formula & system & method & remark & result \\
\hline
corundum alumina & $\mathrm{Br_{i}}$ diffusion, q = +1 & r2SCAN & - & 3D migration barrier 1.52 eV \\
monoclinic hafnium oxide & hafnium-vacancy-assisted migration of hafnium-site yttrium, q = -5 & RPA+ on HSE06's orbitals & The guest and the vacancy have formal charges of one sign, so they may repel, and be kept together only by the definition; this method missed its lab check & activation energy for migration along [0 0 1] 2.63 eV \\
monoclinic zirconia & zirconium-vacancy-assisted migration of zirconium-site yttrium, q = -5 & r2SCAN & The guest and the vacancy have formal charges of one sign, so they may repel, and be kept together only by the definition; this method missed its lab check & activation energy for migration along [0 0 1] 2.37 eV \\
SiC & Ru migration by the interstitial mechanism, 4H, charge +2 & HSE06 & this method missed its lab check & E$_{mig}$ (within the (0 0 1) plane) 3.45 eV \\